Simulation summary

crystal, space group, case, theory, remark, result, experiment
BaSrLu2O5, P4/mmm, -, HSE, -, theoretical electronic band gap 4.04 eV, -
LaInGaH, P-6m2, -, r²SCAN, -, E_f -0.58 eV per atom, -
Mn3Pt5, Im-3m, -, r²SCAN, -, crystal density 15.88 g cm⁻³; atomization energy per atom 5.34 eV per atom; density of states at the Fermi level 0.408 per eV per atom, -
KInS2, R-3m, -, r2SCAN+rVV10, the crystal is unstable, reaction energy for loss of solid sulfur 1.64 eV per S atom, -
CsSO3, "P63mc, no. 186", -, GGA-PBE, -, E_f -1.65 eV per atom, -
MnCs2O3, "P21/m, no. 11", -, r2SCAN+U, -, atomic volume 23.4 Å3/atom, -
CdGeN2, Pna21, -, r²SCAN, -, atomic volume 13.1 Å3/atom, -
Co4F15, "P1, no. 1", -, r2SCAN+U, -, E_f -1.74 eV per atom, -
disodium chromate, "Fd-3m, no. 227", -, GGA-PBE, -, E_f -1.92 eV per atom, Na2CrO4 (Cmcm): formation enthalpy = -317.6 kcal/mol (298 K)
RbFe2Cl7, P21, -, GGA-PBE, -, magnetization M 0.00 μB/atom, -
Sn2NaCs, "C2/c, no. 15", -, GGA-PBE, -, atomic volume 43.9 Å3/atom, -
MnCrO4, I41md, -, r2SCAN+rVV10, -, E_f -2.14 eV per atom, -
ScFeLiSe3, "P6322, no. 182", -, r2SCAN+rVV10, -, theoretical electronic band gap 0.67 eV, -
MgPb2Sr2O7, "P-421m, no. 113", spin-unpolarized, r²SCAN, -, theoretical electronic band gap 1.82 eV, -
Tm2S3, Fddd, -, HSE, 4f moments left out, magnetization M 0.00 μB/atom, -
Hg2Y, "P6/mmm, no. 191", -, GGA-PBE, -, crystal density 11.11 g cm⁻³; atomization energy per atom 1.94 eV per atom; density of states at the Fermi level 0.64 per eV per atom, -
VCrSr2O6, "Fm-3m, no. 225", "double counting: following, kelvin: 600", PBEsol+DMFT at 600 K, -, relative spectral weight of the magnetic ions at the poorer edge of that gap 7 %, -
BaYCuMnO5, P4/nmm, -, HSE, -, E_f -2.35 eV per atom, -
NbFeCaSrO6, "F-43m, no. 216", -, r2SCAN+U, -, magnetization M 0.00 μB/atom, -
NaCl-type sodium iodide, -, -, r2SCAN+rVV10, -, B0 19 GPa, "bulk modulus = 15.1 GPa (NaCl structure, 298 K, adiabatic)"
BeRb3Cl5, "Fm-3m, no. 225", -, r2SCAN+rVV10, -, E_f -2.10 eV per atom, -
Be10O7N2, "R3m, no. 160", -, GGA-PBE, -, magnetization M 0.00 μB/atom, -
TbTlTe4, "P4/nbm, no. 125", -, r²SCAN, the crystal is unstable, exothermicity of the O2 uptake reaction 7.64 eV per molecule, -
NiPbSr3O6, "R-3c, no. 167", -, r2SCAN+U, -, theoretical electronic band gap 1.25 eV, -